r2SCAN on r2SCAN+rVV10 geometries predicts that a surface Si atom (bonded to F and 2 Si, and to C of the adsorbate; 1.4 Å below the adsorbate-free surface's top heavy atom; one of 2 alike) beside reacted CO (inserted into a surface Si-Si bond) on 2×1-reconstructed Si(100) slab with both atoms of every dimer singly F-terminated (surface concentration Γ = 0.85 nm⁻²) (remark: other products may be lower) has a Si Bader charge (ground state) of 1.35 e and a Bader charge of Si with the core hole (hole charge included) of 0.35 e. r2SCAN gives the Hf-C pair (Hf(Si)–C(Si)) in alpha-quartz O2Si (P3221) (charge state 0) a net Bader charge of one silicon atom located 3.2 Å from the centre of the defect of 3.23 e, a net Bader charge of one silicon atom located 3.5 Å from the centre of the defect of 3.22 e, a net Bader charge of one silicon atom located 3.7 Å from the centre of the defect of 3.22 e, a net Bader charge of one silicon atom located 3.8 Å from the centre of the defect of 3.23 e, a net Bader charge of one silicon atom located 4.1 Å from the centre of the defect of 3.22 e and a net Bader charge of one oxygen atom located 4.1 Å from the centre of the defect of -1.61 e. r2SCAN gives Si-site Os (Os(Si)) in β-N4Si3 (P63/m) (charge 0, atom: Si with 4 N at 1.69 to 1.75 Å, 3.0 Å from the defect) a net Bader charge on Si in the ground state of 3.09 e and a defect-induced change in the Bader charge on silicon of 0.01 e. r2SCAN on r2SCAN+rVV10 geometries predicts that a surface Si atom (bonded to H, 3 Co and 3 Si; level with the adsorbate-free surface's top heavy atom) beside reacted SiH3(NMe2) (split into C2H8NSi (on Co and Si) and H (on Co and Si)) on CoSi2(111) without adsorbates, its outer trilayer consisting of one Co plane between two Si planes (surface concentration Γ = 0.91 nm⁻²) (remark: other products may be lower) has a Si Bader charge (ground state) of 0.87 e and a Bader charge of Si with the core hole (hole charge included) of -0.20 e. r2SCAN gives interstitial N next to interstitial O in 4H-SiC (P63mc) (4H polytype, charge +1, on the C site with 4 Si at 1.89 Å) a net Bader charge of one silicon atom located 3.1 Å from the centre of the defect of 2.77 e, a net Bader charge of one carbon atom located 3.1 Å from the centre of the defect of -2.71 e, a net Bader charge of one carbon atom located 3.2 Å from the centre of the defect of -2.71 e, a net Bader charge of one silicon atom located 3.2 Å from the centre of the defect of 2.72 e, a net Bader charge of one carbon atom located 3.3 Å from the centre of the defect of -2.73 e and a C Bader charge averaged over 2 atoms located 3.4 Å from the center of the defect of -2.75 e. r2SCAN on r2SCAN+rVV10 geometries gives a surface Si atom (bonded to 4 Ni and Si, and to Cl of the adsorbate; 0.1 Å above the adsorbate-free surface's top heavy atom) beside reacted SiH3Cl (split into SiH3 (on Ni and Si) and Cl (on Si)) on bare NiSi(010), in the setting Pnma, whose b is the shortest axis (coverage 0.89 per nm²) (remark: the thin slab distorts; the surface is metastable, as it has a lower form; other products may be lower) a Si Bader charge (ground state) of 0.84 e and a Bader charge of Si with the core hole (hole charge included) of 0.06 e. r2SCAN predicts that the vacancy-Al pair (V(O)–Al(Si)) in sinoite (N2OSi2) (charge state -1) (remark: the vacancy's electrons may be shared out unevenly) has a Si Bader charge averaged over 2 atoms located 3.3 Å from the center of the defect of 3.12 e, a net Bader charge of one oxygen atom located 3.3 Å from the centre of the defect of -1.64 e, a net Bader charge of one nitrogen atom located 3.4 Å from the centre of the defect of -2.31 e, a net Bader charge of one silicon atom located 3.4 Å from the centre of the defect of 3.12 e, a net Bader charge of one silicon atom located 3.5 Å from the centre of the defect of 3.12 e and a net Bader charge of one silicon atom located 3.6 Å from the centre of the defect of 3.12 e. r2SCAN on r2SCAN+rVV10 geometries predicts that a surface Si atom (bonded to 4 Ti and Si, and to In of the adsorbate; level with the adsorbate-free surface's top heavy atom; one of 2 alike) beside intact adsorbed InMe3 on clean C54-TiSi2(001) (surface concentration Γ = 0.64 nm⁻²) (remark: the thin slab distorts; the surface is metastable, as it has a lower form; at best metastable, as a reacted form is lower) has a Si Bader charge (ground state) of -0.59 e and a Bader charge of Si with the core hole (hole charge included) of -1.05 e. r2SCAN on r2SCAN+rVV10 geometries gives a Si atom (in C2H6NSi; bonded to N, and to 3 Ru of the surface) of reacted SiH3(NMe2) (split into C2H7NSi (on Ru) and 2 × H (on Ru)) on O-precovered Ru(0001) (0.25 ML, hcp sites, 2×2) (surface concentration Γ = 0.99 nm⁻²) (remark: other products may be lower) a Si Bader charge (ground state) of 1.84 e, a Bader charge of Si with the core hole (hole charge included) of 0.95 e and a gain in QTAIM electron population of the adsorbate due to the core hole (exaggerates the charge transfer) of 1.73.